DFT results

Formula & Space group & Method & Reflection dip wavelength λ_dip [nm] & Reflectance R(λ_dip) [%] \\
\hline
Ti2MoGe & P4/mmm & r²SCAN & 410 & 52 \\